DFT results

Within r²SCAN, ReCuO4 [P3_121] is found to have an E_form of -1.4 eV/atom.
CoRbCs2Cl6 [Fm-3m] (spin-unpolarized) was studied in r2SCAN+rVV10, where its E_form equals -1.8 eV/atom.
Rh5ScGe3 [P6_3/m] was studied in r²SCAN, where its E_form equals -0.7 eV/atom.
Within r²SCAN, ZrPtGe [F-43m] (temperature: 300) is found to have a fractional four-phonon contribution to the inverse lifetime of heat-carrying phonons at room temperature from Boltzmann transport theory at the r2SCAN level of 3 %, a phonon mean free path at 50% cumulative lattice thermal conductivity at room temperature (BTE, r2SCAN) of 63.3 nm and a r2SCAN isotope effect P = (κ_pure − κ_nat)/κ_nat on the lattice thermal conductivity at room temperature of 4.8 %.
Within r²SCAN, LaO2H [Pmn2_1] is found to have a minimum principal strain per unit electric field along the polar axis of -0.8 pC/N, a maximum thickness-shear electromechanical coupling coefficient k² of 6.0 %, a max. clamped-film piezoelectric constant e31,f of 0.81 C/m² and a maximum piezoelectric energy-harvesting FOM (e31,f)²/(ε_0ε_r) of 4.7 GPa.
Within r²SCAN, ZnCs4Ge3Cl12 [R3m] is found to have a high-frequency relative permittivity of 3.73.
Sn2AlLiAs4 [Pc] was studied in at 0 K, r2SCAN, where its max. clamped EO coefficient rij equals 4.00 pm/V, its maximum n³r (clamped) equals 132.1 pm/V and its clamped n³r/ε in the optimal direction (ε parallel to the applied field) equals 10.42 pm/V.
Within GGA-PBEsol, HgZr2C [P6_3/mmc] is found to have a mass density of 9.39 g cm⁻³ and a density of states at the Fermi level of 0.63 per eV per atom.
Au2SrO4 [I4_1/a] was studied in r²SCAN, where its mass density equals 9.21 g cm⁻³, its signed distance to the hull of all other phases (positive above) equals -220 meV per atom and its atomisation energy per atom equals 4.10 eV/atom.
CsTl7Te4O12 [P1] was studied in G0W0 with spin-orbit coupling, where its calculated electronic band gap equals 3.9 eV.
Within r2SCAN+rVV10, NaKSiF6 [P312] is found to have an E_form of -3.4 eV/atom.
Within r2SCAN, of the electrons alone, at long wavelengths, ULa2O6 [P-3m1] is found to have a refraction index of 2.349 and an optical anisotropy Δn of 0.192.
CeSi5 [Immm] was studied in r²SCAN, where its V/N equals 18 Å^3/atom.
Within Boltzmann equation in r2SCAN+rVV10, La4PoO4Se [P4/mmm] (temperature: 300) is found to have a BTE-calculated mean phonon thermal conductivity κph at room temperature using the r²SCAN functional of 6.20 W m-1 K-1.
Within r²SCAN, BeRh2Hf [Fm-3m] is found to have an E_form of -0.8 eV/atom.
Na6O4 [Immm] was studied in r2SCAN+rVV10, where its V/N equals 14 Å^3/atom.
Within r²SCAN, LiPN2 [I-42d] (temperature: 300, doping: 19) is found to have a hole Fermi-surface complexity factor (carrier density 10¹⁹ cm⁻³, T = 300 K) of 4.1, a power factor S²σ at optimal hole doping at room temperature for a relaxation time of 10 fs of 21.4 μW/(cm K²), a (S²σ)_max for hole doping along the highest-PF axis (CRTA, τ = 10 fs, T = 300 K) of 27.5 μW/(cm K²) and a ratio of the maximum p-type power factor along the best axis to the worst-axis power factor at the same carrier concentration and 300 K of 1.5.
TaPt2 [Immm] was studied in GGA-PBEsol, where its resistivity of a square wire of width 8 nm at room temperature equals 12.0 micro-ohm cm.
CaAl4 [I4/mmm] was studied in r2SCAN, for the best-conducting or the mean polarisation (remark: above a zero of ε1 at 1.46 eV that is too damped to count), where its lowest plasmon energy (best-conducting or mean polarization) equals 13.49 eV.
Al2ScLa3H18 [P-3] was studied in r²SCAN, where its V/N equals 10 Å^3/atom.
Within a calculation of effective masses (r2SCAN on HSE06+D3's structure, without spin-orbit coupling), RbAgTe [Pnma] is found to have an effective hole mass mh* along the direction of smallest mass of 0.26 m₀, a highest hole effective mass in any crystal direction of 1.00 m₀, an energy separation to the next band at the valence band maximum of 0.12 eV, a closest approach in energy of the next band to the lowest conduction band in the vicinity of the CBM of 0.48 eV and a minimum VB1–VB2 splitting over states near the VBM of 0.06 eV.
Within HSE06+D3, CaLiN [Pnma] is found to have a total magnetic moment per atom of 0.0 μ_B/atom.
Within r2SCAN+rVV10, PdRb2Br4 [P4/mmm] is found to have a total magnetic moment per atom of 0.0 μ_B/atom.
Within r2SCAN, from the optical spectrum, MoK2As2 [R-3] is found to have a Drude plasma frequency of 1.88 eV.